Simulation summary

HgTaS2 (mercury tantalum sulfide) [P63/mmc, no. 194] by r2SCAN+rVV10 => ΔHf -0.89 eV/atom